DFT results

crystal; symmetry; system; functional; remark; result; measured
TiSe2; P63mc; -3% biaxial strain in the (0001) plane; r2SCAN+D3(BJ); -; "lattice constant a 3.430 Å; lattice constant c 12.50 Å; density ρ 5.366 g cm⁻³; average nearest-neighbor distance ⟨dNN⟩ 2.525 Å; d_min(Se–first shell) 2.524 Å; longest Se bond length in the first coordination shell 2.528 Å"; unstrained TiSe2 (hexagonal, P-3m1): density 5.26 g/cm³
Ba2ZnPBi; Cmc21, #36; -; PBEsol; -; average DOS within approximately ±0.2 eV of the Fermi level 0.337 states/eV per atom; -
U2NiZnSn2; P-6m2; +3% biaxial strain in the (0001) plane, other dimensions held; PBEsol; -; "average DOS within approximately ±0.2 eV of the Fermi level 1.433 states/eV per atom; spin polarisation in the vicinity of the Fermi level 36.70 %; ΔE vs. the undeformed cell 25.94 meV/atom; mean in-plane stress (negative in compression) 6.666 GPa"; -
InB2N3; P63/m; -; HSE06; -; calculated bandgap 3.1 eV; -
GeSiC; I-4m2, #119; biaxially strained by +1.5% in the (001) plane; HSE06; doubtful; calculated bandgap 0.3 eV; -
CClN; Imm2, #44; -; RPA@r2SCAN; -; formation energy per atom 0.4 eV/atom; -
KFeSe3; R-3m, #166; -; PBEsol; -; magnetization M 0.0 μB per atom; -
K2LiGaF6; Fm-3m, #225; -; PET-MAD-S 1.6 (machine-learned potential); -; "vL (polycrystal) 5.173 km/s; speed of sound (shear waves, polycrystal) 2.924 km/s; Debye characteristic temperature from elastic data 417.7 K"; -
K4NiPdS4; C2/m, #12; -; r2SCAN; -; calculated direct gap Eg,dir 1.299 eV; -
HfZrOsCo; F-43m, #216; -; MACE-MPA-0 (machine-learned potential); without LO-TO splitting; highest Γ-point phonon frequency 189 cm-1; -
In2Al2NP3; P3m1, #156; at the lattice parameters of Ga2Al2NP3; HSE12s; -; calculated bandgap 0.2 eV; -
La4GePTe2; Imma; Imma order with 62% unlike pairs; r2SCAN; -; average volume per atom 32 Å^3/atom; -
Sr2ZrPbO6; Pmna; -; HSE06; -; calculated bandgap 2.2 eV; -
GaSiO3; P-31m, #162; -; LDA; doubtful: it includes the strain energy of another functional's geometry; formation energy per atom -2.6 eV/atom; -
Rb2InAuH6; I4/mmm; -; TASK; -; average DOS within approximately ±0.2 eV of the Fermi level 0.100 states/eV per atom; -
La2YIn3Se6; C2/m, #12; -; HSE06; -; calculated bandgap 1.5 eV; -